Task: estimate the rev-vdW-DF2 result for RhF adsorbed on Rh(111) precovered with 9.9 AlF per nm² (1.01 nm² cell) (remark: the layer rearranges into a higher form than its reference, and a lower one may exist; an adsorbed state may be short-lived).
Answer: q_Bader(ads) -1.71 e, Δφ on adsorption 0.73 eV and highest adsorbate normal-mode frequency (harmonic approximation) 515 cm-1

Task: estimate the rev-vdW-DF2 result for CH3CCH3 on a C54 TiSi2(131) surface terminated by both Si and Ti atoms (indexed with a < b < c).
Answer: q_Bader(ads) -1.13 e, adsorption-induced work function change at a coverage of one adsorbate per 1.11 nm² -0.53 eV and highest adsorbate normal-mode frequency (harmonic approximation) 2966 cm-1

Q: What does r²SCAN+rVV10 give for Cl/monolayer MoS2 (freestanding) (0.72/nm² coverage)?
A: The total Bader charge summed over the adsorbate atoms, net of nuclear charge is -0.31 e, the vacuum level shift ΔE_vac due to adsorption is 0.43 eV and the adsorbate magnetic moment, Hirshfeld spin analysis, magnitude is 0.49 μB.

Task: estimate the r²SCAN+rVV10 result for NMe3 adsorbed on β-Si3N4(0001) with 6.0 NH2 and 6.0 NH per nm² (non-dissociative adsorption, θ = 0.67 nm⁻²).
Answer: total Bader charge summed over the adsorbate atoms, net of nuclear charge 0.01 e and vacuum level shift ΔE_vac due to adsorption -0.18 eV

Task: estimate the r²SCAN+rVV10 result for Hf(OMe)4 adsorbed on Co(0001), with a full layer of H in fcc hollows (coverage 1.19 per nm², intact).
Answer: total Bader charge summed over the adsorbate atoms, net of nuclear charge -0.02 e, ΔΦ -0.79 eV and adsorbate magnetic moment, Hirshfeld spin analysis, magnitude 0.00 μB

Task: estimate the rev-vdW-DF2 result for MoN adsorbed on Mo/N-terminated β-Mo2N(001).
Answer: q_Bader(ads) -0.57 e, adsorption-induced work function change at a coverage of one adsorbate per 1.08 nm² -0.10 eV and highest adsorbate normal-mode frequency (harmonic approximation) 718 cm-1

Q: What does rev-vdW-DF2 give for Al(CH3)3 adsorbed on Al-terminated RuAl(100) precovered with 1.2 (EtCp) per nm² (supercell area of 1.61 nm²) (remark: the search may have missed a lower arrangement of the layer)?
A: The q_Bader(ads) is -0.33 e, the Δφ on adsorption is 0.07 eV and the highest adsorbate normal-mode frequency (harmonic approximation) is 2998 cm-1.

Task: estimate the r²SCAN+rVV10 result for AlMe3 adsorbed on fluorinated bixbyite In2O3(111), with 3.4 bridging F per nm² (coverage 0.56 per nm², intact) (remark: at best metastable, as a reacted form is lower in r2SCAN+rVV10).
Answer: total Bader charge summed over the adsorbate atoms, net of nuclear charge 0.26 e and vacuum level shift ΔE_vac due to adsorption -0.04 eV

Task: estimate the rev-vdW-DF2 result for atomic hydrogen adsorbed on molybdenum (321) with SiCl preadsorbed at 5.4 per nm² (supercell area of 1.11 nm²) (remark: an adsorbed state may be short-lived; the layer is metastable).
Answer: q_Bader(ads) -0.43 e, Δφ on adsorption 0.00 eV and highest adsorbate normal-mode frequency (harmonic approximation) 1176 cm-1

Task: estimate the r²SCAN+rVV10 result for SiCl4 adsorbed on bare θ-TaN(0001), ending in Ta (coverage 1.12 per nm², intact) (remark: the surface is metastable, as it has a lower form; at best metastable, as a reacted form is lower in r2SCAN+rVV10).
Answer: total Bader charge summed over the adsorbate atoms, net of nuclear charge -0.27 e and ΔΦ -1.22 eV

Q: What does rev-vdW-DF2 give for chain-C6 adsorbed on Ir(211) (chain-C6: a chain of bare carbon atoms)?
A: The q_Bader(ads) is -1.33 e, the adsorption-induced work function change at a coverage of one adsorbate per 1.09 nm² is -0.02 eV and the highest adsorbate normal-mode frequency (harmonic approximation) is 1270 cm-1.

Task: estimate the r²SCAN+rVV10 result for SiH2(NEt2)2 adsorbed on Si(111), with one CH3 on each top Si atom (non-dissociative adsorption, θ = 0.65 nm⁻²).
Answer: total Bader charge summed over the adsorbate atoms, net of nuclear charge -0.01 e and vacuum level shift ΔE_vac due to adsorption 0.23 eV

Task: estimate the rev-vdW-DF2 result for CH3NC(CH3)NCH2 on Co/Si-terminated CoSi(100) with 6.8 preadsorbed SiCl per nm² (supercell area of 1.17 nm²) (remark: the layer rearranges into a higher form than its reference, and a lower one may exist; an adsorbed state may be short-lived; the layer has a lower arrangement that the search missed).
Answer: q_Bader(ads) -1.17 e, Δφ on adsorption -0.51 eV and highest adsorbate normal-mode frequency (harmonic approximation) 3075 cm-1

Q: What does rev-vdW-DF2 give for SiCl2I adsorbed on Si-terminated Mo5Si3(110)?
A: The q_Bader(ads) is -0.69 e, the adsorption-induced work function change at a coverage of one adsorbate per 1.01 nm² is -0.08 eV and the highest adsorbate normal-mode frequency (harmonic approximation) is 388 cm-1.

Task: estimate the rev-vdW-DF2 result for NiO(dmap) adsorbed on Ni(111) (dmap: 1-dimethylamino-2-propoxide).
Answer: q_Bader(ads) -0.68 e, adsorption-induced work function change at a coverage of one adsorbate per 0.85 nm² -1.91 eV and highest adsorbate normal-mode frequency (harmonic approximation) 3040 cm-1

Q: What does rev-vdW-DF2 give for SiCl2SiCl3 adsorbed on Si-terminated CoSi2(111) precovered with 2.0 Co(Cp) per nm² (supercell area of 1.49 nm²)?
A: The q_Bader(ads) is -0.45 e, the Δφ on adsorption is 0.87 eV and the highest adsorbate normal-mode frequency (harmonic approximation) is 533 cm-1.